Computed values

Crystal; Space group; Case; Functional; Result
Fe₇Co; No. 139; -; r2SCAN meta-GGA; "density of states within about 0.2 eV of the Fermi energy 0.576 states/eV per atom; degree of spin polarisation around EF -56.43 %; Voigt–Reuss–Hill shear modulus 74.98 GPa; Hill-averaged Young's modulus 197.9 GPa; C11 304.9 GPa; C12 86.19 GPa"
Sr2Au3AlGe4; P-4m2; -0.8% uniaxial strain along [001]; DFT (PBEsol); atomic volume 20.8 A^3/atom
Ni₂Ag₆In; No. 71; -; r2SCAN+rVV10; atomic volume 15.8 A^3/atom
Cs₂Rb₂AuBr₂Cl; No. 10; -; rSCAN; calculated band gap 3.62 eV
FeCoB₂; No. 38; +3% (100) biaxial strain; r2SCAN meta-GGA; "density of states within about 0.2 eV of the Fermi energy 0.541 states/eV per atom; mean carrier speed at the Fermi energy 2.391 10⁵ m/s; degree of spin polarisation around EF -27.70 %; largest single-site spin moment (m_max) 1.646 μ_B"
Pt₂CuAl; No. 47; -; SevenNet-0 (machine-learned potential); lowest q = 0 optical phonon frequency ν_opt (minus sign if imaginary) 72.71 1/cm
Au₂Ag₆As; No. 71; cell parameters taken from Au₂Ag₆Sb; r2SCAN meta-GGA; "average nearest-neighbor distance ⟨dNN⟩ 2.916 Å; mean bond length between the As site and its 12 nearest neighbours 2.974 Å"
TiB; No. 62; -; r2SCAN+rVV10; density of states within about 0.2 eV of the Fermi energy 0.453 states/eV per atom
Li₂CsICl₂; No. 121; -; rMS-RPBEl; formation energy from the elements -1.66 eV per atom
CrIr₅As; No. 123; cell parameters taken from CrPt₅As; WC; "density of states within about 0.2 eV of the Fermi energy 0.682 states/eV per atom; degree of spin polarisation around EF 25.47 %; largest single-site spin moment (m_max) 1.079 μ_B"
Sc2CuGeO5; P3m1; -; DFT-LDA; "density of states within about 0.2 eV of the Fermi energy 0.480 states/eV per atom; degree of spin polarisation around EF -2.84 %; largest single-site spin moment (m_max) 0.101 μ_B"
SrTaF₇; No. 11; -; PET-MAD-S 1.6 (machine-learned potential); atomic volume 13.1 A^3/atom
Co₆NiTa₂V₂; No. 156; -3% (0001) biaxial strain; r2SCAN meta-GGA; atomic volume 11.8 A^3/atom
YCu2O4; I41/a; +1.5% biaxial strain in the (001) plane; SevenNet-0 (machine-learned potential); "strain energy 3.675 meV atom⁻¹; average in-plane stress (tensile positive) 3.429 GPa"
Ti₂HfS₄Se₂; No. 8; -; HSE12; calculated direct band gap 1.183 eV
HfCuSi; No. 194; -; r2SCAN-L; formation energy from the elements -0.50 eV per atom